[DFT (PBEsol)] CaIr₂C₂ (space group No. 70): formation energy = 0.12 eV/atom
[rev-vdW-DF2] In₂Si (space group No. 140): density of states within about 0.2 eV of the Fermi level = 0.416 states/eV per atom
[DFT (PBEsol)] ordered Ge₀.₂₅Si₀.₇₅C (space group No. 115): volume = 10.7 Å³/atom
[HSEsol+SOC] TiHfCN (space group P4mm): theoretical band gap = 0.00 eV
[DFT (PBEsol)] In₆PAs₄Sb (space group No. 156): shear modulus (Hill average) = 24.55 GPa, Young's modulus (Hill average) = 63.97 GPa, elastic constant C11 = 88.29 GPa, elastic constant C12 = 41.17 GPa, elastic constant C13 = 30.30 GPa, elastic constant C33 = 106.7 GPa
[DFT (LDA)] La₂CuAgPt₄Zn₄ (space group No. 10) (remark: doubtful: it includes the strain energy of another functional's geometry): energy of mixing from LaAgPt2Zn2 and LaCuPt2Zn2 in the Cccm structure = 0.648 meV/atom
[DFT (LDA)] InAuCu₂Sn₈ (space group No. 139): density of states within about 0.4 eV of the Fermi level = 0.446 states/eV per atom
[DFT (PBEsol)] ordered Ac₂NOBr₀.₅Cl₀.₅ (space group No. 8): formation energy = -2.39 eV/atom
[MACE-MPA-0 (machine-learned potential)] Al₄NP₂As (space group No. 8): elastic Debye temperature = 474.2 K
[PET-OMAD-S+D3(BJ) (machine-learned potential)] MoCl₆ (space group No. 162), under an applied pressure of 1.5 GPa (remark: without LO-TO splitting): highest zone-center phonon frequency = 399 cm-1
[hybrid DFT (HSE06)] W₂NbRu₂Cu (space group No. 99): theoretical band gap = 0.00 eV
[PBEsol+D3(BJ)] CsRb₂MgBr₅ (space group No. 71) (remark: doubtful: it includes the strain energy of another functional's geometry): formation energy = -1.94 eV/atom
[hybrid DFT (HSE06)] Ag₆TeS₆ (space group No. 166): lowest optical phonon at the zone centre (negative if imaginary) = 26.48 cm⁻¹
[DFT (r2SCAN)] Al6P5As (space group C222), at 3 GPa (remark: without LO-TO splitting): highest zone-center phonon frequency = 469 cm-1
[hybrid DFT (HSE06)] HfSn2GeO8 (space group Cmm2): theoretical smallest direct gap = 3.671 eV
[evGW0@PBEsol] LaPbSbO₆ (space group No. 149), under an applied pressure of 20 GPa: theoretical smallest direct gap = 4.478 eV
[hybrid DFT (HSE06)] MnP-type PdSi (space group Pnma), -2% biaxial strain in the (001) plane: density of states within about 0.2 eV of the Fermi level = 0.223 states/eV per atom, energy relative to the unstrained cell = 8.640 meV/atom, mean in-plane stress, positive in tension = -4.686 GPa
[DFT (r2SCAN)] ordered Zn₀.₂₅Hg₀.₇₅Se (space group No. 8): density = 7.368 g/cm³, mean distance to the nearest neighbour = 2.562 Å, lattice constant a = 15.86 Å, lattice constant b = 4.259 Å, lattice constant c = 7.397 Å, β of the conventional cell = 117.5 °
[vdW-DF] HgPtCl₆ (space group No. 12), uniaxial strain ε = +3% along [001]: energy relative to the unstrained cell = 1.726 meV/atom, uniaxial stress, positive in tension = 0.661 GPa
[RS-DDH] Ca₂ScNbO₆ (space group No. 225): theoretical smallest direct gap = 4.852 eV
[DFT (PBEsol)] Si₄C₃Ge (space group No. 215): volume = 12.6 Å³/atom
[MACE-MPA-0 (machine-learned potential)] Ti₂SiO (space group No. 160) (remark: doubtful: it relaxed to a cell whose proportions differ from the given one's by over 8%): formation energy = -1.45 eV/atom
[DFT (r2SCAN)] NaTlS (space group No. 156): theoretical smallest direct gap = 2.034 eV
[PET-OMAD-S (machine-learned potential)] MgPb₂S₂Se (space group No. 139), under an applied pressure of 4 GPa: volume = 22.5 Å³/atom
[PBEsol+D3(BJ)] In2SnPb (space group I-4m2), +2% uniaxial strain along [010]: density of states within about 0.2 eV of the Fermi level = 0.533 states/eV per atom
[DFT (r2SCAN)] Sc₃RuAg₂ (space group No. 123), uniaxial strain ε = +2% along [001]: lowest optical phonon at the zone centre (negative if imaginary) = 74.98 cm⁻¹
[DFT (r2SCAN)] SrPb₄ (space group No. 139): density = 8.566 g/cm³, mean distance to the nearest neighbour = 3.283 Å, lattice constant a = 4.896 Å, lattice constant c = 14.82 Å, mean distance from the Pb site to its first shell of neighbours = 3.256 Å
[hybrid DFT (HSE06)] Cs2BaCa2Se4 (space group C2/m): theoretical band gap = 2.89 eV
[DFT (r2SCAN)] ordered MgSn₀.₅Si₀.₅N₂ (space group No. 121): hole mass (harmonic mean over directions) = 1.377 m_e
[PET-OMat-S (machine-learned potential)] Ga₂Al₃As₄N (space group No. 160): lowest optical phonon at the zone centre (negative if imaginary) = 44.03 cm⁻¹
[hybrid DFT (HSE06)] W (space group P6/mmm): lowest optical phonon at the zone centre (negative if imaginary) = -279.0 cm⁻¹
[r2SCAN+D3(BJ)] ordered PdSe₀.₅S₁.₅ (space group No. 164): density = 5.974 g/cm³, mean distance to the nearest neighbour = 2.410 Å, lattice constant a = 7.204 Å, lattice constant c = 4.799 Å, mean distance from Se to its 3 nearest neighbours = 2.522 Å, mean distance from S to its 3 nearest neighbours = 2.395 Å